First-principles data

With HSE12, we obtain for Ti₂TaMoC₃ [No. 1] (remark: doubtful: it includes the strain energy of another functional's geometry) an energy relative to the P1̄ ordering with 80% unlike pairs of -13.13 meV/atom.